polar orthorhombic (Pca21) Hf0.5Zr0.5O2 with Al on 12.5% of the cation sites and Nb on 12.5% of the cation sites, stress-free, one quasi-random Hf12Zr12Al4Nb4O64 cell by r2SCAN meta-GGA (remark: not checked against measurements) → a-axis length 5.341 Å, b-axis length 4.965 Å, cell length c 5.046 Å
gas-phase dissociative electron attachment e⁻ + TeMe(SMe) → Te(SMe) + CH3⁻ by CCSD(T)//ωB97X-D3(BJ) (remark: not checked against measurements) → thermochemical threshold E$_{th}$(0 K) 2.08 eV
germanium–selenium neutral-atom pair in isolation, lowest-lying state found, classical elastic scattering, repulsive part of the interaction, vs. relative kinetic energy by scalar-relativistic Hartree-Fock (remark: not checked against measurements) → momentum-transport cross section for collisions at 100 eV 3.96 Å², momentum-transport cross section for collisions at 300 eV 2.44 Å², momentum-transport cross section for collisions at 1000 eV 1.37 Å², momentum-transport cross section for collisions at 3000 eV 0.710 Å²
polar orthorhombic ZrO$_{2}$ (space group 29) with a cation-site Si fraction of 6.25%, coherent with the (111) plane of the polar phase at -1% biaxial strain, in its own most stable orientation, one SQS supercell (Zr$_{30}$Si$_{2}$O$_{64}$) by r2SCAN meta-GGA (remark: not checked against measurements) → smallest pseudocubic lattice constant 5.046 Å, intermediate pseudo-cubic cell parameter 5.059 Å, largest of the three pseudocubic cell lengths 5.300 Å
amorphous In-Ga-Zn oxide (In:Ga:Zn = 5:1:3), O atom (bonded to 1 In, 2 Ga and 1 Zn at 1.90 to 2.27 Å), defect-free, quenched sample 2 by r2SCAN with semicore states (remark: such values missed their lab check; a learned potential made the glass) → ¹⁷O QCC (C_Q) 3.07 MHz
gaseous AlCl2(NEt2), name: dichloro(diethylamido)aluminium by ωB97X-D3(BJ) → center-to-ligand Al-Cl separation 2.084 Å, Al–N separation 1.750 Å, θ_Cl-Al-Cl 119 degrees, smallest angle subtended at aluminum by its chlorine and nitrogen neighbours 120 degrees, maximum Cl–Al–N valence angle 121 degrees
a free-standing (112) film of 6 cation layers cut from anatase (I41/amd) TiO2, with 1 × (3 O replaced by 2 N) on each face per 29 Å² cell by r2SCAN+rVV10 (remark: not checked against measurements) → average surface M–N_3c bond length 1.95 Å, average Bader charge of 3-fold coordinated surface N -1.29 e, average surface M–N_4c bond length 2.07 Å, average Bader charge of 4-fold coordinated surface N -1.55 e, average surface M–O_2c bond length 1.85 Å, average Bader charge of 2-fold coordinated surface O -1.07 e
intermetallic Y$_{5}$Ni$_{2}$Bi (I4/mcm), r2SCAN-relaxed structure by r2SCAN meta-GGA → ⟨v$_{F}$⟩ 2.25 ×10⁵ m/s
gaseous MnI, name: manganese monoiodide by PBE0-D3(BJ)//ωB97X-D3(BJ) (remark: not checked against measurements; probably a little low, as the bonds to iodine come out too short) → EA_vert 1.24 eV, first VDE of the corresponding monoanion 1.58 eV
dopant–vacancy pair (La on the Hf site, O vacancy) at the head-to-tail 90° (011) domain wall in the Pca21 phase of HfO$_{2}$, a twin that exchanges b and c, by the operation (a,c,b), charge +1, defect at (0, 0, 0) and (0.25, -0.25, -0.25) of the non-polar parent's cell, 3-fold O site, one defect per 74 Å² of wall, wall moving with oxygen staying in its cation tetrahedron by r2SCAN+rVV10 (remark: not checked against measurements) → DW migration barrier, defect-free, same wall area 0.069 eV
amorphous 2:1:1 indium-gallium-zinc oxide, O atom (neighbours In at 2.05 Å (which has 4 O), Zn at 2.10 Å (5 O), In at 2.24 Å (6 O), In at 2.29 Å (6 O)), no defects, quench #3 by r2SCAN meta-GGA (remark: not checked against measurements; a learned potential made the glass) → O 1s binding energy shift in the initial-state approximation, relative to the O mean in the pristine film -0.03 eV
baddeleyite-type HfO$_{2}$, $\mathrm{H_{i}}$–$\mathrm{O_{i}}$ complex, charge +1, at a 3-fold site of O, C1 symmetry, local vibrational mode: the 4th highest of 4, a bend or wag of H across its bond to O by r2SCAN meta-GGA (remark: may lie within the host's longitudinal optical band) → kinetic energy distribution (KED) fraction for the H atom in the defect 0.81, squared amplitude of the normalised mass-weighted eigenvector on one O atom at a distance of 0.97 Å from the defect H 0.05
pristine Cu(111), reaction HfCp(NMe2)3 → Hf(C5H5)(NMe2)2* + NMe2* (HfCp(NMe2)3 = (cyclopentadienyl)tris(dimethylamido)hafnium) at a full inhibitor layer of benzotriazole (bound by benzotriazole → C6H4N3* + ½ H2; 4.7 per nm²), less one molecule per cell,, 1.48 nm² supercell by r2SCAN+rVV10 (remark: not checked against measurements; a surface atom is drawn up, over an unknown barrier; from a constrained structure, not a true saddle; the inhibitors move aside, over an unknown barrier) → energy of the transition state with respect to the separated reactants 2.39 eV, activation barrier relative to the adsorbed state 3.22 eV, shift of the transition-state energy by the inhibitor, inhibited less uninhibited surface, each at its best site 3.16 eV
transition state of the gas-phase oxidative addition MoCp2 + CH4 → MoH(CH3)Cp2, triplet pathway by ωB97X-D3(BJ) → imag. freq. (abs. value) 887 cm^-1, Hirshfeld fragment charge (first reactant) 0.08 e, summed atomic spin populations Σρ_spin of the reactant 1 fragment 1.90
gas-phase dissociation GaH2Ph → GaHPh + H by CCSD(T)//ωB97X-D3(BJ) (remark: not checked against measurements) → bond dissociation energy D_0 3.49 eV
tetragonal (P42/nmc) HfO2 with Al on 6.25% of the cation sites and compensating vacancies on 1.56% of the O sites, clamped to the polar phase's (001) plane at -1% biaxial strain, in its own lowest orientation, one quasi-random Hf30Al2O63 cell by DFT (PBEsol) (remark: the same calculation in r2SCAN+rVV10 missed its lab check; the tetragonal cell is distorted, and is tetragonal only on average) → mean static dielectric constant at fixed strain 29.0, ε$_{⊥}$ at constant strain (4-fold axis in-plane) 33.7, smallest principal static relative permittivity, strain-clamped 21.0, intermediate principal low-frequency dielectric constant at constant strain, ionic plus electronic 30.9, largest eigenvalue of the static dielectric tensor at fixed strain 35.1
amorphous 1:3:2 indium-gallium-zinc oxide, H atom (neighbours Ga at 1.68 Å (which has 3 O), Ga at 1.74 Å (3 O); nearest O at 2.75 and 2.79 Å) at an O vacancy holding two H (charge +2; as one H on metal and a hydroxyl; the missing O was bonded to 2 Ga and 1 Zn; nearest metals Ga at 1.9 Å, Ga at 2.0 Å, Zn at 2.9 Å, Ga at 3.3 Å and Ga at 3.3 Å) by LAK on r2SCAN geometries (remark: such values missed their lab check, which had only other elements; a learned potential made the glass) → ²H quadrupole coupling C_Q (eQV_zz/h) 0.062 MHz, asymmetry η$_{Q}$ of the quadrupole coupling tensor 0.60
short-circuited Mo(110)/wurtzite GaN(0001)/Mo(110) capacitor, t$_{FE}$ = 8 cation layers, Mo (bcc) strained to the FE, abrupt interfaces, single domain by PBEsol on r2SCAN+rVV10 geometries (remark: not checked against measurements; a band edge is near the Fermi level in r2SCAN+rVV10, so carriers may spill into the film) → out-of-plane internal field E$_{int}$ in the film (positive if parallel to the polarization) 5.8 MV/cm
amorphous In-Ga-Zn oxide (In:Ga:Zn = 3:1:2), Zn atom (bonded to 4 O; 3.45 Å from the defect) at an O vacancy holding one H (charge +1; as H on metal; the missing O was bonded to 2 In and 1 Ga; nearest metals Ga at 1.8 Å, In at 2.2 Å, In at 2.4 Å, Ga at 3.4 Å and Zn at 3.5 Å) by HSE06 on r2SCAN geometries (remark: such values missed their lab check; a learned potential made the glass) → ⁶⁷Zn NMR quadrupolar coupling parameter C_Q 11.2 MHz
H$_{2}$O on an otherwise clean Ir(111) surface, molecular adsorbate, areal density 0.98 nm⁻² by RPBE (remark: the same calculation in r2SCAN+rVV10 missed its lab check) → ΔE$_{ads}$ (negative means binding) -0.10 eV
elementary step CHOH* → COH* + H* at the Co/Si-terminated (110) surface of CoSi$_{2}$ by rev-vdW-DF2 (remark: not checked against measurements) → energy of reaction with all species adsorbed separately 0.44 eV
dissociative electron attachment to gas-phase AsCl$_{2}$Br yielding Br⁻ and AsCl$_{2}$ by CCSD(T)//ωB97X-D3(BJ) (remark: not checked against measurements) → thermochemical threshold E$_{th}$(0 K) -0.73 eV
gas-phase reaction MoBr4 + NH3 → MoBr3(NH2) + HBr by transition-state theory on CCSD(T)//PBE0-D3(BJ) (remark: not checked against measurements; the barrier from the reactants' complex may be much higher) → log10 of the reaction frequency per molecule (s⁻¹) in 100 Pa of co-reactant at 200 °C -3.8, log10 of the reaction frequency per molecule (s⁻¹) in 100 Pa of co-reactant at 300 °C -2.5, log10 of the reaction frequency per molecule (s⁻¹) in 100 Pa of co-reactant at 400 °C -1.5
intermediate of the gas-phase ligand exchange Cu(iPr-amd) + AlCl3 → CuCl + Al(iPr-amd)Cl2, singlet, with both the old and the new bonds; iPr-amd: N,N'-diisopropylacetamidinate by ωB97X-D3(BJ) → Cu–N distance (bond broken in the reaction) 1.92 Å, Cu-N Mayer bond order (bond broken by the reaction) 0.60, Al–Cl distance (bond broken in the reaction) 2.27 Å, Al-Cl Mayer bond order (bond broken by the reaction) 0.69, Cu-Cl internuclear distance for the bond formed in going from reactants to products 2.21 Å, Mayer bond order of the Cu–Cl bond formed in the reaction 0.62
amorphous SiO$_{2}$ with 4.1 OH/nm², bis(cyclopentadienyl)ruthenium adsorbed, in-plane cell area 1.45 nm², pressure of the gas 10 Pa by transition-state theory on optB88-vdW//r2SCAN+rVV10 (remark: not checked against measurements; one patch of a glass that a learned potential made; the slab has a lower form) → log10 of the equilibrium fractional coverage by the intact molecule at 250 °C, ignoring reactions -2.5
H-terminated Si(100)-(2×1) (one H per dimer atom), N atom (in C6H19AlN3; bonded to H, 2 C and Al) of reacted Al(NMe2)3 (turned into C6H19AlN3 (with H from the slab, on Si)), at a coverage of 0.85/nm² by HSE06 ΔSCF on r2SCAN+rVV10 geometries (remark: not checked against measurements; other products may be lower) → E$_{b}$(N 1s) − E$_{b}$(1s of N bonded to 2 C and Al in gaseous Al(NMe2)3) 2.13 eV
Ti on Mo's site beside an adatom of H in free-standing monolayer 2H-MoTe2 by r2SCAN+rVV10 → lowest-energy charge state for a mid-gap Fermi level -1 e
the gas-phase ion-pair formation e⁻ + TeCl4 → TeCl3⁺ + Cl⁻ + e⁻ by PBE0-D3(BJ)//ωB97X-D3(BJ) (remark: not checked against measurements) → thermochemical threshold E$_{th}$(0 K) 6.81 eV
amorphous 1:3:6 indium-gallium-zinc oxide, In atom (neighbours O at 2.02, 2.03, 2.08 and 2.12 Å; nearest metal Zn at 3.11 Å; 2.03 Å from the defect) at an O vacancy (charge +1; the missing O was bonded to 1 In, 1 Ga and 2 Zn; nearest metals Ga at 1.8 Å, In at 2.0 Å, Zn at 2.1 Å, Zn at 2.1 Å and Zn at 3.5 Å) by LAK on r2SCAN geometries (remark: a learned potential made the glass; this form is never the stable one in HSE06) → s-orbital spin population in the atom's PAW sphere 0.007 electrons, on-site p spin magnetisation within the PAW radius 0.007 electrons, atomic d spin population ρ$_{d}$ within the PAW radius 0.007 electrons
gas-phase reaction Zn(OiPr)2 + NH3 → Zn(NH2)(OiPr) + iPrOH by CCSD(T)//PBE0-D3(BJ) (remark: not checked against measurements; the saddle lies below the separated products; the reactants first form a complex; the barrier from the reactants' complex may be much higher) → enthalpy of activation at 298 K (one step, relative to separated reactants) -7.5 kJ/mol
trisilylamine adsorbed on hydroxylated wurtzite ZnO(10-10), with 3.0 terminal OH, 3.0 bridging OH and 3.0 H2O per nm², molecular adsorbate, areal density 0.75 nm⁻² by rev-vdW-DF2//r2SCAN+rVV10 (remark: not checked against measurements; at best metastable, as a reacted form is lower in r2SCAN+rVV10) → ΔE$_{ads}$ (negative means binding) -0.49 eV
gaseous CClI, name: chloroiodomethylene by binary-encounter-Bethe (BEB) theory on Hartree-Fock orbitals with an ωB97M-V threshold (remark: not checked against measurements) → maximum total EI cross section 9.94 Å², electron ionization (EI) cross-section peak energy 63 eV